First-principles data

Q: What does HSE06 give for the Co4PdNi(11-20) surface (#187) (thickness t = 3.8 Å)?
A: The density of states within about 0.2 eV of the Fermi level is 0.276 states/eV per atom, the spin polarisation near the Fermi level is -17.59 % and the largest spin moment on one atom is 2.212 μB.

Q: What does r2SCAN+SOC give for the Ir4Cu(101) surface (#87) (thickness t = 12.8 Å)?
A: The density of states within about 0.2 eV of the Fermi level is 0.888 states/eV per atom.

Task: estimate the TASK result for the Sr6Pt2Pd(10-11) surface (#162) (thickness t = 14.1 Å).
Answer: density of states within about 0.2 eV of the Fermi level 0.472 states/eV per atom

Task: estimate the r2SCAN+D3(BJ) result for a sheet of 1T-tantalum disulphide (2-layer).
Answer: density of states within about 0.2 eV of the Fermi level 0.516 states/eV per atom

Task: estimate the r²SCAN result for the (100) surface of Pt4Pd3 (Immm) (6.9 Å film).
Answer: density of states within about 0.2 eV of the Fermi level 1.671 states/eV per atom

Q: What does PBEsol give for Ca2Sc2Sb2P (I4/mmm)?
A: The density of states within about 0.2 eV of the Fermi level is 0.669 states/eV per atom, the shear modulus (Hill average) is 31.94 GPa, the Young's modulus (Hill average) is 80.52 GPa, the elastic constant C11 is 143.7 GPa, the elastic constant C12 is 13.75 GPa and the elastic constant C13 is 16.96 GPa.

Task: estimate the HISS result for the HfZr2Cu(110) surface (#123) (thickness t = 4.4 Å).
Answer: density of states within about 0.2 eV of the Fermi level 0.672 states/eV per atom

Task: estimate the LDA result for a (001) film of ScNiAl2 (about 13 Å thick, with Zn for the outermost Al) (remark: doubtful: the average over energy may be far from the value at the Fermi level itself, and can even change the other way).
Answer: density of states within about 0.2 eV of the Fermi level 0.600 states/eV per atom